DFT (PBEsol) run on O at an asymmetric GB (misorientation angle 77°, planes (9 -5 -4 -3)/(-3 8 -5 -7)) in Ru (hcp), lowest-energy structure located, 4.35 solutes per nm² (remark: not checked against measurements) finished: mean solute segregation energy relative to the most stable bulk Ru site (negative for binding) = -2.52 eV
HSE06 (relaxed in HSE06) run on H interstitial in amorphous In-Ga-Zn-O (In:Ga:Zn = 1:2:1), S6 (171-atom structural model) (remark: a learned potential made the glass; not checked against measurements; the RPA puts such levels lower in energy) finished: Ec − E(+1/-1) between the ground-state sites of the two charge states (q = -1: hydride only) = -0.71 eV, EC − ε(+1/-1) with each charge state at its lowest-energy site = -0.40 eV
HSE06 ΔSCF on r2SCAN geometries run on In-Ga-Zn oxide (amorphous, 2:1:1 metal atomic ratio), Zn atom (neighbours O at 1.89, 1.93 and 2.08 Å; H at 1.72 Å; nearest metal In at 2.93 Å; 1.72 Å from the defect) at an O vacancy holding two H (charge +2; as one H on metal and a hydroxyl; the missing O was bonded to 3 In and 1 Zn; nearest metals Zn at 1.8 Å, In at 2.1 Å, In at 2.4 Å, In at 2.4 Å and Ga at 3.8 Å) (remark: not checked against measurements; a learned potential made the glass; without the cell's charged background, about 0.2 eV higher per unit of positive charge) finished: zinc 2p core-level binding energy minus its mean value in the film without defects = 0.46 eV
HISS run on nitrogen substituting for oxygen in amorphous InGaZnO₄ with a low density of 5.24 g/cm³, O site originally coordinated by two Ga at 1.86 and 1.90 Å and two Zn at 2.03 and 2.27 Å (remark: a learned potential made the glass; not checked against measurements, and a related check on crystals missed; one site in one model) finished: V_O filling energy per ½N₂ (charge 0 vacant, -1 occupied, εF at the CBM, negative if energy is released) = -1.43 eV, V_O filling energy per ½N₂ (charge +2 vacant, -1 occupied, εF at the CBM, negative if energy is released) = -1.48 eV
hybrid DFT (HSE06) run on near-interface Si vacancy at SiO₂ on Si(001) (model 3), 8.8 Å into the Si from interface 2, Si coordination 4 (remark: one site in one model) finished: total spin magnetization in charge state +2 = 0.00 μB, R_min(Si-Si) across the vacancy (charge +2) = 3.10 Å
optB86b-vdW on r2SCAN geometries run on NbN in P-6m2, Nb migration by the vacancy mechanism, self-diffusion, rich limits set by the pure elements or spontaneous vacancies, ignoring other compounds (remark: the same calculation in r2SCAN missed its lab check; diffusion in real samples may be far faster) finished: activation energy for diffusion including vacancy formation in the niobium-rich limit = 6.82 eV, activation energy for diffusion including vacancy formation in the nitrogen-rich limit = 4.15 eV
PBEsol on rescaled r2SCAN geometries run on one additional C atom incorporated in an amorphous TaN matrix, not ZPE-corrected, mean across cells (remark: not checked against measurements; a most stable site has a host atom moved to another place, and a lower one may have been missed; a learned potential made the glass) finished: solution energy at the most stable site (per atom, from diamond) = -0.41 eV
dielectric-dependent range-separated hybrid r2SCAN run on Hf_ad on free-standing ML 2H-MoTe₂ (remark: the defect holds the carrier little better than the perfect sheet does; the same atoms are lower as another defect; such values missed their lab check) finished: E(0/1−) - E_VBM = 1.73 eV, E_CBM - E(0/1−) = 0.18 eV, position of the 0/-1 defect transition level relative to E_vac = -3.67 eV
DFT (r2SCAN) run on Ta in No. 229, isolated [100] nanowire with a diameter of 0.65 nm, made, 6 atoms per unit cell, T = 300 K, transport along the wire axis (remark: not checked against measurements) finished: ballistic conductance G with a rigid -0.2 eV shift of the Fermi level = 6.12 G₀, ballistic conductance G with a rigid -0.1 eV shift of the Fermi level = 7.35 G₀, ballistic conductance G with a rigid +0.1 eV shift of the Fermi level = 7.61 G₀, ballistic conductance G with a rigid +0.2 eV shift of the Fermi level = 7.94 G₀
scalar-relativistic LDA run on an isolated pair of neutral Ag and Sn atoms, lowest electronic state found, relative to the separate atoms (remark: not checked against measurements) finished: V(r = 1.4 Å) = 44.12 eV, V(r = 1.5 Å) = 27.63 eV, V(r = 1.6 Å) = 16.73 eV, V(r = 1.8 Å) = 5.079 eV, V(r = 2 Å) = 0.195 eV, V(r = 2.2 Å) = -1.759 eV
B2GP-PLYP-D3(BJ)//ωB97X-D3(BJ) run on gas-phase bond fission of BClBr₂ yielding BBr₂ + Cl (remark: not checked against measurements) finished: dissociation energy at 0 K = 4.96 eV
r2SCAN+rVV10 run on a free-standing (111) film of 5 cation layers cut from polar orthorhombic (Pca21) ZrO2, polar axis c, 1×2 cell, with 3 × (F⁻ added on the positive face and O replaced by F on the negative face) per 92 Å² cell (remark: not checked against measurements) finished: distance between cation planes 1 and 2, counting from the positively polarised side = 2.936 Å, distance between cation planes 2 and 3, counting from the positively polarised side = 2.926 Å, distance between cation planes 3 and 4, counting from the positively polarised side = 2.953 Å, distance between cation planes 4 and 5, counting from the positively polarised side = 2.954 Å
PBEsol + Boltzmann transport with a constant mean free path run on Pd₃Bi₂S₂ in No. 199, structure optimized with r2SCAN (remark: the same calculation in r2SCAN missed its lab check) finished: nH(295 K) from the magnitude of the mean Hall coefficient = 1.20 ×10²² cm⁻³, carrier Hall mobility normalised to a mean free path of 1 nm at 295 K = 1.76 cm² V⁻¹ s⁻¹
transition-state theory with Eckart tunneling on ωB97M-V//ωB97X-D3(BJ) run on gas-phase oxidative addition Ru(chd)(CO)2 + SiH2Cl2 → Ru(SiH2Cl)(chd)Cl(CO)2, chd: 1,3-cyclohexadiene (remark: this method missed its lab check on rates; part of the path wasn't followed, so the barrier may be higher; overstated, as the saddle lies below the reactants; may be far slower at low pressure) finished: log10(k∞/cm³ molecule⁻¹ s⁻¹) at 100 °C = -14.0, log10(k∞/cm³ molecule⁻¹ s⁻¹) at 200 °C = -14.5, log10(k∞/cm³ molecule⁻¹ s⁻¹) at 300 °C = -14.7, log10(k∞/cm³ molecule⁻¹ s⁻¹) at 400 °C = -14.9
RPBE//rev-vdW-DF2 run on reaction Mo((CH3)3CN)2(N(CH3)2)2* → Mo(CH3C(CH2)(CH3)N)((CH3)3CN)(N(CH3)2)2* + H* on Mo(110) precovered with 1.1 (CH3)3CN per nm², in-plane cell area 1.75 nm² (remark: an adsorbed state may be short-lived; the reactant is unbound in this method, so this means little) finished: barrier height from the adsorbed reactant to the transition state = 0.96 eV
PBE0-D3(BJ) on r2SCAN+rVV10 geometries run on silicon-rich amorphous SiN:H containing 13 at.% hydrogen (modeled as Si₅₂N₅₆H₁₆), reaction Si-N + NH3 → Si-NH2 + H-N of one molecule with one Si-N bond, for cleavage of one 1.78 Å bond selected for a low saddle-point energy, between the attacked Si (bonded to 3 N, 1 Si) and the leaving N (bonded to 3 Si, at 103° and 113° to the bond) (remark: the same calculation in r2SCAN+rVV10 missed its lab check on reaction energies; the glass is a bond-switching model) finished: reaction energy relative to the gas-phase molecule and the pristine glass (negative = exothermic) = -0.35 eV
r2SCAN+rVV10 run on polar Pca2₁ Hf₀.₅Zr₀.₅O₂ with cation-site fractions of 3.12% Ga and 3.12% Ta, cell and ions relaxed to zero stress, single Hf₁₅Zr₁₅GaTaO₆₄ SQS cell finished: average Bader charge of Ga = 2.02 e, average Bader charge of Hf = 2.73 e, average Bader charge of Zr = 2.69 e, average Bader charge of Ta = 3.04 e, average Bader charge of O = -1.35 e
ωB97M-V//r2SCAN+rVV10 run on Si0.5Ge0.5(100)-(2×1), with one H on each dimer atom, etch step (*Si)2(*SiH)GeH + F2(g) → (*Si)(*SiH)GeHF + *SiF (F2 breaking the Ge-Si back bond), at a site where one Ge atom starts bonded to H at 1.54, Si at 2.40, Si at 2.41, Si at 2.44 Å, 1.22 nm² cell (remark: not checked against measurements; one random arrangement of the alloy) finished: reaction energy relative to the separated reactants = -6.20 eV
DFT (r2SCAN) run on amorphous In₂O₃, In atom (bonded to 5 O; 3.60 Å from the defect) at interstitial H (charge +1; as a hydroxyl; nearest metals In at 2.6 Å, In at 2.8 Å, In at 2.9 Å, In at 3.2 Å and In at 3.3 Å) (remark: such values missed their lab check, which had only other elements; a learned potential made the glass) finished: C_Q(¹¹⁵In) = 277 MHz, EFG asymmetry parameter η = 0.59
DFT (r2SCAN) run on H interstitial in amorphous In-Zn-O (In:Zn = 1:5), in charge state +1, bonded as H–O(Zn)2 with O–Zn distances 1.94, 2.06 Å, next O 1.72 Å from H (remark: a learned potential made the glass; this method's wavenumbers just missed their lab check) finished: O-H stretching vibration wavenumber without anharmonic correction = 3293 cm⁻¹, O-H bond length = 0.984 Å, net Bader charge of H = 0.58 e
r2SCAN-D4//ωB97X-D3(BJ) run on gas-phase dissociative electron attachment e⁻ + Nb(OEt)5 → Nb(OEt)4⁻ + OEt (remark: not checked against measurements; a structure keeps a stray imaginary mode) finished: Eth (thermochemical, 0 K) = 3.38 eV
r2SCAN+rVV10 run on Ru on Rh(111) in pseudomorphic registry, 2 ML coverage (remark: the slab's magnetism may be an artefact) finished: work function Φ = 5.13 eV, shortest bond from the contact layer to a substrate Rh atom = 2.66 Å, Bader partial charge per atom in the first layer = 0.12 e, abs(ms) per atom in the topmost layer, Hirshfeld partitioning = 0.01 μB, d-band center of the topmost atomic layer (EF = 0) = -1.72 eV
LAK on r2SCAN geometries run on In-Ga-Zn oxide (amorphous, 3:1:2 metal atomic ratio), Zn atom (bonded to 4 O at 1.91 to 2.07 Å), melt-quench model no. 2, without defects (remark: such values missed their lab check; a learned potential made the glass) finished: zinc-67 quadrupolar coupling C_Q = -27.0 MHz
DFT (PBEsol) run on otherwise H-passivated (110) surface of Si, band of the antisymmetric deformation of GeH3 bonded to Si (2 modes per cell) at the reacting site before the step GeH3* → GeH* + H2(g) (at two bonded surface atoms (Si-GeH3 and Si-H)), in-plane cell area of 1.3 nm² (remark: not checked against measurements) finished: infrared intensity per cell for polarization perpendicular to the surface = 1.6 km/mol
r2SCAN+rVV10 run on ClF₃/α-quartz SiO₂(0001), geminal silanol density 9.7 nm⁻², molecularly adsorbed at 0.70 per nm² finished: adsorption-induced deformation energy of the surface = 0.26 eV, E(adsorbate in adsorbed geometry) − E(relaxed free adsorbate) = 0.09 eV, interaction energy (E_int) of the distorted fragments, adsorbate and surface = -0.85 eV, adsorption energy contribution from nonlocal vdW correlation = -0.15 eV, zero-point vibrational energy difference upon adsorption = 0.02 eV, maximum harmonic frequency of the adsorbate = 704 cm⁻¹
scalar-relativistic MP2 run on free pair of neutral nitrogen and calcium atoms, collision: head-on, energy: CM frame, electronic state: lowest found (remark: not checked against measurements; less sure, as one determinant describes the pair poorly) finished: apsis of the collision at 30 eV = 0.955 Å
B2GP-PLYP-D3(BJ)//ωB97X-D3(BJ) run on gas-phase dissociative ionization e⁻ + ZnMe2(NHMe2) → ZnMe(NHMe2)⁺ + CH3 + 2 e⁻ (remark: not checked against measurements) finished: Eth (thermochemical, 0 K) = 7.79 eV
DFT (r2SCAN) run on In-Ga-Zn oxide (amorphous, 5:1:3 metal atomic ratio), interstitial H (charge 0; as H on metal; nearest metals Zn at 1.7 Å, In at 2.2 Å, Zn at 2.6 Å, Ga at 3.0 Å and Ga at 3.2 Å) (remark: not checked against measurements; a learned potential made the glass; the structure isn't a minimum in HSE06; this form is never the stable one in HSE06) finished: standard deviation of the full EPR spectrum due to In, Ga and H hyperfine splittings = 20.8 mT, overall ESR hyperfine broadening from In, Ga and H nuclei (standard deviation σ, single dominant nucleus excluded) = 14.0 mT, normalized participation ratio of the spin density (~170-atom cell) = 0.039
optB86b-vdW on r2SCAN geometries run on WSi₂ in No. 139, Co incorporated on the W sublattice (Co_{W}), chemical potentials bounded by the elemental phases or spontaneous vacancy formation, competing compounds not considered (remark: not checked against measurements; may not be converged with the cell's size; the lone guest isn't fully relaxed) finished: E_sol(Co), W-rich, μ_Co = E_bulk(Co) = 1.48 eV, E_sol(Co), Si-rich, μ_Co = E_bulk(Co) = 0.56 eV
r2SCAN with HSE06 band edges run on wurtzite AlN in P63mc, interstitial Ni (remark: a lower state may be missing; less sure for a partly filled d or f shell; an unsure finite-size correction; the host's gap may be too narrow) finished: E(2+/1+) - E_VBM = 2.02 eV, E_CBM - E(2+/1+) = 3.58 eV
r2SCAN-D4//ωB97X-D3(BJ) run on the gas-phase ligand exchange TiBr4 + SiH2Cl2 → TiBr3Cl + SiH2BrCl (remark: not checked against measurements) finished: enthalpy change of the reaction at 298 K = 5.6 kJ/mol
PBEsol on r2SCAN geometries run on amorphous HfO₂ film between (110)-oriented tungsten electrodes, model's only Hf atom bonded to six O and one W in the amorphous HfO2 in a stack (remark: atoms' shifts narrowly missed their lab check; one small model of the interface; the stack has a lower, rebuilt form; the shift's zero is unsure by a few tenths of an eV; the frozen core made Hf's shifts 21% too large in test molecules) finished: initial-state Hf 4f binding-energy shift (relative to the mean line 3 to 5.5 Å from the metal in the amorphous HfO2) = -0.61 eV